Relaxed structures from a DFT study of Ca on Al's site next to Si on Al's site in Al2O3 (R-3c)

They can include metastable forms and reference structures, such as a clean host or a free molecule. Learned potentials proposed many of the starting structures, and made any amorphous part.

A periodic cell (Al74CaO114Si, charge +1, net moment 1 μB), relaxed in HSE06:
190
Lattice="4.7529 10.9763 -4.3267 7.1293 -9.6043 -4.3267 -11.8822 -1.372 -4.3267" pbc="T T T"
O -0.747 -1.474 -11.892
O 1.648 0.12 -11.904
O -0.924 1.354 -11.924
Al 0.003 -0.005 -11.067
Al -0.016 -2.728 -10.573
Al -2.378 1.354 -10.593
Al 2.393 1.37 -10.592
O -1.601 2.86 -9.858
O -1.661 5.395 -9.852
O -4.031 1.245 -9.754
O 0.743 1.245 -9.756
O -3.819 4.084 -9.842
O 0.936 4.128 -9.775
O -1.651 -5.374 -9.728
O -3.831 -4.112 -9.749
O 0.913 -4.108 -9.736
O -1.655 -2.852 -9.734
O 3.086 -2.829 -9.685
O -4.03 -1.264 -9.741
O 0.718 -1.251 -9.724
O 5.485 -1.262 -9.736
O -1.46 0.008 -9.729
O 3.3 0.012 -9.721
O 5.486 1.264 -9.728
O 3.109 2.867 -9.742
Al 0.036 2.713 -9.002
Al -4.758 -5.466 -8.919
Al 0.001 -5.486 -8.898
Al -2.389 -1.377 -8.893
Al 2.366 -1.352 -8.878
Al 7.129 -1.369 -8.89
Al -4.747 2.721 -8.902
Al 4.764 2.752 -8.896
Al -2.405 6.873 -8.912
Al 2.426 4.182 -8.466
Al -4.774 -8.233 -8.413
Al -2.376 -4.12 -8.419
Al 2.373 -4.096 -8.414
Al -4.773 -0.002 -8.409
Al -0.014 -0.003 -8.409
Al 4.75 -0.002 -8.414
Al 9.5 0.005 -8.412
Al -4.746 8.243 -8.406
Ca -2.29 4.111 -8.04
O 1.523 2.754 -7.666
O -0.928 -9.58 -7.564
O -3.122 -8.34 -7.578
O -0.728 -6.742 -7.575
O -3.32 -5.503 -7.595
O 1.461 -5.482 -7.582
O -5.464 -4.223 -7.601
O -0.729 -4.226 -7.575
O 4.028 -4.225 -7.582
O -3.104 -2.653 -7.57
O 1.642 -2.623 -7.552
O 6.397 -2.645 -7.59
O -5.683 -1.382 -7.573
O -0.925 -1.371 -7.566
O 3.826 -1.363 -7.552
O 8.581 -1.368 -7.573
O -3.121 -0.166 -7.568
O 1.639 -0.094 -7.562
O 6.398 -0.115 -7.574
O -5.572 1.44 -7.585
O -0.736 1.516 -7.588
O 4.016 1.491 -7.569
O 8.772 1.511 -7.582
O 6.213 2.751 -7.575
O -5.459 4.008 -7.594
O 4.035 4.014 -7.58
O -7.856 5.601 -7.57
O 1.711 5.628 -7.565
O -0.912 6.804 -7.6
O -5.711 6.896 -7.562
O -3.086 8.216 -7.59
O -5.578 -6.766 -7.539
O -3.457 2.489 -7.535
O -0.235 3.923 -7.518
O 8.814 4.095 -7.53
O -3.25 5.864 -7.543
Al -2.378 -6.861 -6.76
Al 2.37 -6.856 -6.731
Al -4.755 -2.743 -6.736
Al -0.007 -2.743 -6.73
Al 4.757 -2.742 -6.732
Al 9.51 -2.737 -6.73
Al -2.407 1.293 -6.721
Al 2.417 1.321 -6.674
Al -7.161 1.357 -6.726
Al 7.122 1.37 -6.729
Al -4.804 5.523 -6.72
Al 4.765 5.489 -6.729
Al 0.11 5.552 -6.672
Al -2.366 9.637 -6.732
Si -7.129 -6.856 -6.619
Al -4.743 -5.467 -6.279
Al 0.004 -5.483 -6.261
Al -2.386 -1.396 -6.25
Al 7.129 -1.368 -6.252
Al -4.777 2.692 -6.25
Al -2.418 6.902 -6.258
Al 7.124 6.858 -6.255
Al 2.387 -9.599 -6.236
Al 4.75 -5.49 -6.248
Al -7.132 -1.378 -6.243
Al 2.376 -1.398 -6.235
Al 4.758 2.748 -6.248
Al -9.515 2.751 -6.234
Al 2.427 6.878 -6.244
Al -0.009 2.707 -6.131
O -1.681 2.659 -5.453
O -1.453 5.445 -5.492
O 3.116 -8.106 -5.387
O 0.925 -6.853 -5.414
O 5.668 -6.862 -5.415
O -1.644 -5.577 -5.424
O 3.106 -5.597 -5.412
O 7.835 -5.597 -5.393
O -8.79 -3.994 -5.428
O -4.018 -4.009 -5.412
O 0.725 -4.002 -5.416
O 5.482 -4.009 -5.417
O -6.206 -2.753 -5.414
O 3.304 -2.768 -5.39
O -1.45 -2.739 -5.406
O -8.787 -1.477 -5.418
O -4.028 -1.497 -5.403
O 0.73 -1.485 -5.399
O 5.48 -1.494 -5.416
O -6.416 0.101 -5.39
O -1.65 0.109 -5.413
O 3.1 0.093 -5.394
O -3.846 1.337 -5.358
O -8.596 1.376 -5.406
O 0.931 1.361 -5.407
O 5.662 1.358 -5.421
O -6.411 2.629 -5.404
O 3.101 2.622 -5.408
O -4.015 4.227 -5.45
O 5.486 4.229 -5.417
O 3.312 5.49 -5.401
O 0.755 6.751 -5.398
O 5.49 6.752 -5.406
O 3.113 8.353 -5.403
O 0.924 9.605 -5.398
O 0.76 4.216 -5.343
Al 4.772 -8.24 -4.584
Al -2.368 -4.091 -4.565
Al 2.361 -4.134 -4.58
Al -9.515 0.002 -4.574
Al -0.01 -0.018 -4.554
Al 4.756 -0.015 -4.561
Al -2.397 4.127 -4.557
Al 4.758 8.24 -4.558
Al -4.768 -0.024 -4.548
Al 2.406 4.117 -4.54
Al 2.387 -6.848 -4.081
Al -4.757 -2.758 -4.091
Al 4.761 -2.76 -4.083
Al 0.017 -2.744 -4.085
Al -7.127 1.376 -4.085
Al -2.407 1.361 -4.074
Al 2.378 1.365 -4.051
Al 0.017 5.472 -4.059
Al 4.766 5.49 -4.084
O 1.644 -5.367 -3.267
O 1.679 -2.869 -3.255
O -0.737 1.268 -3.267
O -0.928 4.111 -3.251
O 3.898 -4.192 -3.206
O -0.896 -4.101 -3.239
O -3.102 -2.855 -3.241
O -5.469 -1.268 -3.237
O -0.726 -1.263 -3.246
O 4.028 -1.28 -3.246
O -3.297 -0.006 -3.223
O 1.446 -0.005 -3.244
O 4.01 1.24 -3.237
O -5.484 1.256 -3.226
O 1.649 2.85 -3.228
O -3.109 2.86 -3.248
O 3.827 4.12 -3.241
O 1.653 5.378 -3.222
Al -2.375 -1.373 -2.4
Al 2.379 -1.374 -2.4
Al -0.006 2.737 -2.4
Al 0.002 -0.006 -1.919
O 0.918 -1.371 -1.085
O -1.647 -0.114 -1.09
O 0.718 1.486 -1.089

A periodic cell (Al74CaO114Si), relaxed in HSE06:
190
Lattice="4.7529 10.9763 -4.3267 7.1293 -9.6043 -4.3267 -11.8822 -1.372 -4.3267" pbc="T T T"
O -0.749 -1.471 -11.894
O 1.643 0.125 -11.9
O -0.925 1.356 -11.929
Al -0.001 0.005 -11.06
Al -0.019 -2.724 -10.575
Al -2.372 1.362 -10.59
Al 2.377 1.379 -10.574
O -1.61 2.866 -9.865
O -3.843 4.077 -9.865
O -1.678 5.406 -9.865
O -4.03 1.241 -9.756
O 0.94 4.122 -9.756
O -1.653 -5.374 -9.727
O -3.831 -4.113 -9.744
O 0.91 -4.108 -9.737
O -1.655 -2.854 -9.733
O 3.08 -2.826 -9.681
O -4.027 -1.268 -9.739
O 5.483 -1.251 -9.732
O 0.717 -1.249 -9.728
O -1.464 0.003 -9.735
O 3.297 0.018 -9.718
O 0.725 1.263 -9.744
O 5.492 1.267 -9.733
O 3.119 2.862 -9.745
Al -4.76 -5.467 -8.911
Al -0.001 -5.486 -8.894
Al -2.386 -1.376 -8.889
Al 2.364 -1.351 -8.875
Al 7.131 -1.373 -8.894
Al -4.759 2.709 -8.906
Al 4.763 2.749 -8.893
Al 0.033 2.757 -8.906
Al -2.405 6.883 -8.906
Al -4.771 -8.23 -8.411
Al -2.38 -4.124 -8.415
Al 2.38 -4.099 -8.412
Al -4.77 -0.005 -8.405
Al -0.009 0.009 -8.414
Al 4.757 -0.003 -8.411
Al 9.499 0.007 -8.415
Al 2.388 4.105 -8.405
Al -4.75 8.249 -8.405
Ca -2.377 4.116 -8.072
O -0.932 -9.574 -7.565
O -3.122 -8.334 -7.574
O -0.728 -6.741 -7.575
O -3.321 -5.505 -7.584
O 1.461 -5.483 -7.584
O -5.465 -4.222 -7.602
O -0.731 -4.228 -7.574
O 4.028 -4.229 -7.578
O -3.105 -2.656 -7.567
O 1.642 -2.634 -7.552
O 6.402 -2.64 -7.584
O -5.683 -1.383 -7.573
O -0.924 -1.373 -7.57
O 3.832 -1.368 -7.555
O 8.585 -1.369 -7.574
O -3.118 -0.168 -7.563
O 1.642 -0.121 -7.564
O 6.407 -0.116 -7.575
O -5.585 1.436 -7.589
O -0.746 1.502 -7.598
O 4.055 1.478 -7.565
O 8.774 1.512 -7.584
O 1.549 2.678 -7.589
O 6.225 2.755 -7.574
O -5.456 4.011 -7.598
O 4.039 4.003 -7.573
O -7.857 5.602 -7.57
O 1.703 5.617 -7.563
O -0.929 6.836 -7.598
O -5.717 6.9 -7.563
O -3.095 8.235 -7.589
O -5.577 -6.763 -7.541
O -3.474 2.461 -7.535
O -0.395 3.994 -7.535
O 8.813 4.095 -7.541
O -3.262 5.894 -7.535
Al -2.374 -6.861 -6.729
Al 2.373 -6.855 -6.734
Al -4.758 -2.747 -6.733
Al -0.006 -2.745 -6.731
Al 4.758 -2.744 -6.734
Al 9.507 -2.739 -6.731
Al -2.386 1.304 -6.714
Al 2.411 1.345 -6.73
Al -7.171 1.356 -6.73
Al 7.126 1.37 -6.729
Al -4.808 5.53 -6.714
Al 0.063 5.515 -6.714
Al 4.757 5.486 -6.733
Al -2.371 9.648 -6.73
Si -7.13 -6.86 -6.62
Al -4.747 -5.478 -6.263
Al -0.003 -5.489 -6.254
Al 4.752 -5.488 -6.259
Al 7.129 -1.37 -6.254
Al 7.117 6.861 -6.263
Al 2.39 -9.598 -6.24
Al -7.136 -1.374 -6.247
Al -2.385 -1.398 -6.248
Al 2.374 -1.387 -6.24
Al -4.777 2.686 -6.25
Al 4.758 2.74 -6.247
Al -9.519 2.753 -6.24
Al 0.062 2.753 -6.25
Al -2.416 6.91 -6.25
Al 2.403 6.866 -6.248
O -1.654 2.646 -5.456
O -4.012 4.226 -5.456
O -1.465 5.478 -5.456
O 3.119 -8.105 -5.392
O 0.928 -6.856 -5.415
O 5.669 -6.859 -5.417
O -1.643 -5.597 -5.412
O 3.106 -5.596 -5.417
O 7.835 -5.594 -5.392
O -8.794 -3.991 -5.429
O -4.025 -4.013 -5.408
O 0.723 -4.005 -5.417
O 5.481 -4.008 -5.417
O 3.302 -2.765 -5.392
O -6.21 -2.747 -5.417
O -1.455 -2.75 -5.406
O -8.791 -1.473 -5.418
O -4.03 -1.498 -5.402
O 0.727 -1.488 -5.4
O 5.48 -1.493 -5.415
O -6.417 0.103 -5.391
O -1.652 0.099 -5.411
O 3.103 0.098 -5.407
O -3.847 1.337 -5.354
O -8.597 1.379 -5.407
O 0.927 1.365 -5.405
O 5.671 1.356 -5.418
O -6.411 2.63 -5.405
O 3.119 2.624 -5.391
O 0.764 4.233 -5.354
O 5.483 4.229 -5.417
O 3.311 5.492 -5.402
O 0.739 6.753 -5.411
O 5.487 6.754 -5.408
O 3.108 8.348 -5.406
O 0.924 9.606 -5.4
Al 4.774 -8.237 -4.584
Al -2.369 -4.121 -4.562
Al 2.36 -4.132 -4.584
Al -9.516 0.007 -4.566
Al -0.003 -0.001 -4.567
Al 4.751 -0.011 -4.566
Al -2.377 4.116 -4.577
Al 4.753 8.242 -4.562
Al -4.766 -0.021 -4.548
Al 2.4 4.116 -4.548
Al 2.386 -6.846 -4.084
Al -4.757 -2.755 -4.087
Al 4.759 -2.76 -4.084
Al 0.008 -2.742 -4.088
Al -7.13 1.378 -4.084
Al -2.393 1.367 -4.085
Al 2.37 1.37 -4.084
Al 0.012 5.477 -4.085
Al 4.764 5.491 -4.087
O 1.636 -5.365 -3.275
O 1.674 -2.866 -3.257
O -0.736 1.264 -3.257
O -3.106 2.86 -3.252
O -0.924 4.113 -3.252
O 3.892 -4.192 -3.214
O -0.901 -4.104 -3.24
O -3.103 -2.857 -3.243
O -5.47 -1.261 -3.238
O -0.727 -1.263 -3.247
O 4.025 -1.28 -3.247
O -3.294 -0.004 -3.225
O 1.448 -0.003 -3.248
O 4.004 1.237 -3.238
O -5.485 1.259 -3.228
O 1.651 2.854 -3.228
O 3.826 4.127 -3.238
O 1.649 5.383 -3.225
Al -2.374 -1.376 -2.404
Al 2.375 -1.369 -2.402
Al -0.004 2.74 -2.408
Al 0.001 -0.001 -1.927
O 0.914 -1.367 -1.086
O -1.647 -0.114 -1.091
O 0.719 1.489 -1.088

A periodic cell (Al74CaO114Si, charge -2), relaxed in HSE06:
190
Lattice="4.7529 10.9763 -4.3267 7.1293 -9.6043 -4.3267 -11.8822 -1.372 -4.3267" pbc="T T T"
O -0.731 -1.474 -11.908
O 1.661 0.081 -11.881
O -0.985 1.388 -11.834
Al -0.006 0.017 -11.066
Al 0 -2.731 -10.576
Al -2.385 1.373 -10.558
Al 2.372 1.369 -10.636
O 3.298 0.007 -9.757
O 0.726 1.259 -9.755
O 5.48 1.265 -9.754
O 3.098 2.854 -9.765
O -1.617 -5.314 -9.724
O -3.828 -4.102 -9.732
O 0.921 -4.106 -9.734
O -1.65 -2.833 -9.74
O 3.089 -2.842 -9.749
O -4.033 -1.265 -9.733
O 0.721 -1.259 -9.739
O 5.479 -1.249 -9.744
O -1.464 -0.005 -9.73
O -4.03 1.252 -9.721
O -1.652 2.865 -9.725
O -3.825 4.102 -9.729
O 0.92 4.115 -9.739
O -1.643 5.373 -9.732
Al -4.735 -5.489 -8.884
Al 0.023 -5.481 -8.88
Al -2.379 -1.36 -8.897
Al 7.109 -1.355 -8.891
Al 2.371 -1.345 -8.896
Al -4.751 2.739 -8.895
Al 0.013 2.734 -8.896
Al 4.734 2.735 -8.908
Al -2.374 6.84 -8.888
Al -4.793 -8.239 -8.439
Al -2.364 -4.106 -8.41
Al 2.349 -4.087 -8.411
Al -4.773 -0.014 -8.415
Al 0.012 0.007 -8.411
Al 4.731 0.015 -8.413
Al 9.488 0.003 -8.412
Al -2.368 4.11 -8.415
Al 2.376 4.093 -8.411
Al -4.744 8.218 -8.379
O -0.918 -9.61 -7.597
O -3.107 -8.352 -7.595
O -5.474 -6.737 -7.552
O 1.457 -5.476 -7.565
O -5.475 -4.224 -7.57
O -0.72 -4.212 -7.565
O 3.932 -4.183 -7.551
O -3.102 -2.632 -7.574
O 1.626 -2.619 -7.573
O 6.401 -2.587 -7.579
O -5.678 -1.379 -7.558
O -0.927 -1.373 -7.577
O 3.834 -1.393 -7.62
O 8.579 -1.363 -7.569
O -3.123 -0.121 -7.584
O 1.645 -0.11 -7.582
O 6.391 -0.096 -7.573
O -5.46 1.491 -7.568
O -0.761 1.49 -7.617
O 4.034 1.493 -7.604
O 8.753 1.475 -7.562
O -3.284 2.741 -7.561
O 1.44 2.746 -7.585
O 6.214 2.742 -7.575
O -5.45 4.02 -7.581
O -0.732 4.008 -7.567
O 4.055 4.034 -7.639
O -7.854 5.617 -7.573
O -3.101 5.592 -7.576
O 1.645 5.588 -7.561
O -5.677 6.853 -7.566
O -0.911 6.857 -7.582
O -3.092 8.091 -7.553
O -0.71 -6.723 -7.546
O -3.282 -5.46 -7.547
O 8.728 4.002 -7.528
Al -7.124 -6.869 -6.734
Al -2.383 -6.869 -6.742
Al 2.383 -6.854 -6.728
Al -4.741 -2.757 -6.735
Al -0.004 -2.732 -6.723
Al 4.742 -2.734 -6.743
Al 9.505 -2.723 -6.732
Al -2.366 1.349 -6.742
Al 7.12 1.372 -6.725
Al -7.054 1.469 -6.673
Al -4.743 5.497 -6.727
Al -0.01 5.485 -6.727
Al 4.748 5.477 -6.741
Al -2.386 9.609 -6.736
Al 2.376 1.381 -6.544
Al 2.371 -9.606 -6.251
Al -2.382 -1.385 -6.262
Al 2.376 -1.361 -6.27
Al -0.003 2.743 -6.268
Al 4.769 2.745 -6.294
Al 7.131 6.817 -6.252
Al -2.381 6.877 -6.254
Al -4.748 -5.494 -6.249
Al -0.005 -5.487 -6.24
Al 4.724 -5.448 -6.23
Al -7.065 -1.411 -6.223
Al 7.115 -1.366 -6.247
Al -9.461 2.825 -6.222
Al -4.698 2.767 -6.248
Al 2.377 6.849 -6.248
O 3.174 2.725 -5.567
O 3.147 0.048 -5.511
O -1.669 0.085 -5.463
O 0.824 1.377 -5.487
O -1.464 5.523 -5.455
O 3.092 -8.124 -5.405
O 0.923 -6.865 -5.416
O -1.654 -5.6 -5.409
O 3.075 -5.591 -5.406
O -8.775 -4.083 -5.4
O -4.015 -4.013 -5.407
O 0.723 -4.006 -5.4
O 5.48 -3.975 -5.395
O -6.181 -2.779 -5.405
O -1.464 -2.754 -5.412
O 3.292 -2.741 -5.407
O -4.029 -1.495 -5.413
O 0.723 -1.493 -5.401
O 5.476 -1.474 -5.409
O -6.388 0.119 -5.406
O -3.829 1.362 -5.41
O 5.672 1.375 -5.396
O -1.649 2.641 -5.381
O -6.304 2.675 -5.385
O 0.723 4.224 -5.371
O 5.507 4.239 -5.431
O -4.013 4.252 -5.41
O 3.312 5.497 -5.414
O 0.729 6.758 -5.403
O 5.48 6.75 -5.41
O 3.088 8.326 -5.392
O 0.894 9.589 -5.417
O 5.547 -6.783 -5.29
O 7.95 -5.555 -5.315
O -8.665 -1.661 -5.334
O -8.45 1.574 -5.339
Al -9.576 -0.004 -4.717
Al -2.374 -4.131 -4.566
Al 2.378 -4.107 -4.569
Al -4.759 -0.011 -4.564
Al 0.031 0.03 -4.628
Al 4.667 0.015 -4.611
Al 2.462 4.044 -4.638
Al -2.386 4.169 -4.564
Al 4.746 8.23 -4.564
Al 4.731 -8.217 -4.539
Al 2.363 -6.86 -4.087
Al -4.751 -2.757 -4.09
Al 0 -2.76 -4.082
Al 4.761 -2.738 -4.099
Al -2.405 1.331 -4.112
Al 0.014 5.539 -4.1
Al 4.782 5.512 -4.097
Al -7.129 1.381 -4.049
O 3.839 -4.124 -3.25
O -5.495 -1.272 -3.26
O -3.333 -0.032 -3.256
O -0.842 0.972 -3.302
O 1.958 2.858 -3.335
O -1.087 4.386 -3.288
O 1.646 -5.375 -3.245
O -0.927 -4.133 -3.249
O -3.111 -2.872 -3.245
O 1.658 -2.876 -3.245
O -0.716 -1.37 -3.192
O 4.031 -1.266 -3.241
O 1.513 -0.015 -3.239
O -5.476 1.262 -3.24
O 4.056 1.268 -3.201
O -3.093 2.849 -3.24
O 3.926 4.185 -3.228
O 1.656 5.371 -3.226
Si 2.42 1.373 -2.746
Ca -0.038 2.753 -2.611
Al 2.41 -1.458 -2.357
Al -2.391 -1.395 -2.409
Al -0.087 -0.068 -1.883
O 0.935 -1.405 -1.08
O -1.726 -0.146 -1.065
O 0.485 1.315 -0.857

A periodic cell (Al74CaO114Si, charge +1, net moment 1 μB), relaxed in DD-r2SCAN (32.2% exact exchange):
190
Lattice="4.7188 10.8976 -4.2966 7.0782 -9.5354 -4.2966 -11.797 -1.3622 -4.2966" pbc="T T T"
O -0.743 -1.463 -11.812
O 1.635 0.118 -11.824
O -0.917 1.345 -11.843
Al 0.003 -0.006 -10.992
Al -0.016 -2.709 -10.503
Al -2.363 1.344 -10.522
Al 2.376 1.36 -10.522
O -1.591 2.839 -9.791
O -3.791 4.055 -9.774
O -1.649 5.355 -9.784
O -1.639 -5.337 -9.664
O -3.805 -4.083 -9.684
O 0.906 -4.079 -9.672
O -1.643 -2.832 -9.669
O -4.002 -1.256 -9.677
O 5.446 -1.255 -9.672
O 0.713 -1.243 -9.659
O -1.45 0.007 -9.664
O 3.275 0.012 -9.657
O -4.004 1.235 -9.69
O 0.738 1.237 -9.69
O 5.447 1.255 -9.664
O 3.087 2.846 -9.677
O 0.929 4.098 -9.713
O 3.064 -2.809 -9.621
Al -4.725 -5.428 -8.859
Al 0.033 2.694 -8.946
Al -2.388 6.821 -8.853
Al 0 -5.447 -8.839
Al -2.372 -1.368 -8.833
Al 7.078 -1.36 -8.831
Al 2.349 -1.343 -8.819
Al -4.712 2.703 -8.844
Al 4.729 2.732 -8.837
Al -4.74 -8.174 -8.359
Al -2.36 -4.091 -8.364
Al 2.355 -4.067 -8.36
Al -4.74 -0.002 -8.355
Al -0.014 -0.003 -8.354
Al 4.715 -0.002 -8.359
Al 9.431 0.005 -8.357
Al 2.41 4.153 -8.413
Al -4.712 8.183 -8.352
Ca -2.268 4.082 -7.971
O -5.426 -4.193 -7.551
O 1.506 2.741 -7.608
O -0.905 6.752 -7.551
O -0.921 -9.511 -7.515
O -3.1 -8.28 -7.529
O -5.539 -6.719 -7.49
O -0.723 -6.695 -7.526
O -3.295 -5.464 -7.546
O 1.452 -5.443 -7.533
O -0.724 -4.195 -7.526
O 3.999 -4.195 -7.534
O -3.082 -2.636 -7.52
O 1.63 -2.606 -7.504
O 6.35 -2.628 -7.542
O -5.642 -1.373 -7.524
O -0.918 -1.362 -7.517
O 3.799 -1.354 -7.503
O 8.52 -1.36 -7.524
O -3.099 -0.166 -7.518
O 1.627 -0.092 -7.512
O 6.351 -0.114 -7.525
O -5.535 1.428 -7.536
O -0.732 1.503 -7.538
O 3.985 1.48 -7.52
O 8.708 1.499 -7.533
O -3.434 2.466 -7.488
O 6.168 2.73 -7.525
O -0.219 3.89 -7.475
O -5.422 3.979 -7.544
O 4.005 3.985 -7.531
O 8.75 4.066 -7.481
O -7.801 5.559 -7.52
O 1.7 5.588 -7.516
O -3.233 5.825 -7.497
O -5.671 6.847 -7.512
O -3.064 8.159 -7.541
Al -2.361 -6.812 -6.717
Al 2.353 -6.808 -6.687
Al -4.721 -2.724 -6.692
Al -0.007 -2.724 -6.686
Al 4.722 -2.724 -6.688
Al 9.441 -2.718 -6.686
Al -7.111 1.346 -6.682
Al -2.39 1.281 -6.678
Al 7.07 1.359 -6.685
Al 4.731 5.449 -6.684
Al -4.771 5.483 -6.676
Al -2.349 9.568 -6.687
Si -7.079 -6.808 -6.573
Al 2.4 1.308 -6.628
Al 0.112 5.51 -6.629
Al 2.369 -9.531 -6.196
Al 4.715 -5.451 -6.209
Al -4.709 -5.428 -6.238
Al 0.004 -5.444 -6.222
Al -7.081 -1.369 -6.204
Al -2.369 -1.387 -6.211
Al 2.359 -1.389 -6.196
Al 7.077 -1.359 -6.213
Al -9.447 2.731 -6.194
Al -4.744 2.671 -6.212
Al 4.724 2.728 -6.209
Al 2.409 6.828 -6.205
Al 7.072 6.809 -6.213
Al -2.401 6.853 -6.22
Al -0.007 2.685 -6.092
O -1.444 5.403 -5.463
O 3.093 -8.049 -5.353
O 0.917 -6.804 -5.38
O 5.626 -6.813 -5.38
O 3.084 -5.557 -5.378
O 7.778 -5.557 -5.359
O -1.632 -5.536 -5.39
O -8.727 -3.965 -5.394
O -3.989 -3.982 -5.378
O 0.721 -3.975 -5.381
O 5.442 -3.982 -5.383
O -6.162 -2.735 -5.38
O -1.44 -2.72 -5.371
O 3.28 -2.75 -5.356
O -8.724 -1.466 -5.384
O -3.999 -1.486 -5.368
O 0.725 -1.475 -5.365
O 5.44 -1.484 -5.381
O -6.37 0.099 -5.356
O -1.638 0.107 -5.379
O 3.078 0.09 -5.359
O 0.924 1.349 -5.372
O 5.619 1.347 -5.387
O -8.535 1.366 -5.371
O -6.365 2.61 -5.37
O -1.669 2.642 -5.422
O 3.078 2.603 -5.373
O -3.985 4.195 -5.418
O 5.446 4.198 -5.383
O 3.287 5.45 -5.367
O 0.75 6.702 -5.364
O 5.45 6.704 -5.371
O 3.091 8.292 -5.369
O 0.916 9.536 -5.364
O -3.82 1.327 -5.325
O 0.755 4.185 -5.308
Al 4.737 -8.181 -4.553
Al -2.351 -4.061 -4.536
Al 2.345 -4.105 -4.549
Al -9.447 0.001 -4.544
Al -4.734 -0.024 -4.519
Al -0.01 -0.019 -4.524
Al 4.722 -0.016 -4.532
Al -2.38 4.097 -4.528
Al 2.389 4.087 -4.51
Al 4.723 8.181 -4.529
Al 2.369 -6.8 -4.057
Al -4.724 -2.739 -4.067
Al 0.017 -2.725 -4.061
Al 4.726 -2.742 -4.058
Al -2.39 1.35 -4.051
Al -7.076 1.365 -4.06
Al 4.731 5.449 -4.06
Al 2.36 1.354 -4.026
Al 0.017 5.432 -4.035
O 1.633 -5.33 -3.246
O 3.871 -4.163 -3.186
O -0.889 -4.072 -3.22
O -3.081 -2.834 -3.222
O 1.667 -2.848 -3.236
O -5.43 -1.26 -3.217
O -0.722 -1.255 -3.227
O 3.998 -1.273 -3.226
O -3.273 -0.006 -3.204
O 1.436 -0.006 -3.225
O -5.446 1.247 -3.207
O 3.981 1.231 -3.217
O -0.732 1.259 -3.249
O -3.087 2.838 -3.229
O 1.636 2.828 -3.209
O -0.921 4.081 -3.233
O 3.8 4.089 -3.222
O 1.641 5.339 -3.203
Al -2.359 -1.364 -2.385
Al 2.361 -1.364 -2.385
Al -0.006 2.717 -2.386
Al 0.001 -0.007 -1.91
O 0.91 -1.361 -1.08
O -1.636 -0.112 -1.086
O 0.712 1.474 -1.085
